Computed values

Q: What does PBEsol on HSE06 geometries give for an O vacancy (charge 0; 3.5 Å into the amorphous Al2O3 from the interface; nearest its centre are Al at 1.5 Å, Al at 1.7 Å and Al at 2.3 Å) in a stack of Al2O3 on Ge(001) (remark: atoms' shifts narrowly missed their lab check; one small model of the interface)?
A: The defect-induced Al 2p core-level binding-energy shift without final-state effects, for an individual atom 1.5 Å from the defect centre is 0.00 eV, the defect-induced Al 2p core-level binding-energy shift without final-state effects, for an individual atom 1.7 Å from the defect centre is 0.33 eV, the defect-induced Al 2p core-level binding-energy shift without final-state effects, for an individual atom 2.3 Å from the defect centre is -0.14 eV, the initial-state O 1s core-electron binding energy shift (ΔCEBE) induced by the defect on one atom lying 2.5 Å from its centre, the lower in value of 2 classes at that radius is 0.38 eV, the change in O 1s binding energy on introducing the defect (initial-state model, single atom, higher in value of 2 kinds of site 2.5 Å from the defect centre) is 0.57 eV and the defect-induced O 1s core-level binding-energy shift without final-state effects, for an individual atom 2.6 Å from the defect centre is 0.16 eV.

Q: What does PBEsol on HSE06 geometries give for an O vacancy with added NH (charge 0; 0.6 Å into the amorphous Al2O3 from the interface; nearest its centre are H at 0.5 Å, N at 0.5 Å and Al at 2.0 Å) in a stack of non-crystalline Al2O3 layer over a non-crystalline InGa3Zn2O8 underlayer (remark: atoms' shifts narrowly missed their lab check; one small model of the interface; includes a wider rearrangement of the stack)?
A: The defect-induced Al 2p core-level binding-energy shift without final-state effects, for an individual atom 2.0 Å from the defect centre is -0.25 eV, the initial-state Al 2p core-electron binding energy shift (ΔCEBE) induced by the defect on one atom lying 2.1 Å from its centre, the lower in value of 2 classes at that radius is -0.22 eV, the change in Al 2p binding energy on introducing the defect (initial-state model, single atom, higher in value of 2 kinds of site 2.1 Å from the defect centre) is -0.06 eV, the defect-induced O 1s core-level binding-energy shift without final-state effects, for an individual atom 2.5 Å from the defect centre is 0.20 eV, the defect-induced O 1s core-level binding-energy shift without final-state effects, for an individual atom 2.6 Å from the defect centre is -0.37 eV and the defect-induced O 1s XPS binding energy shift in the initial-state approximation for an atom located 2.8 Å from the center of the defect, ranked 3rd of the 3 types there in descending order of value is -0.13 eV.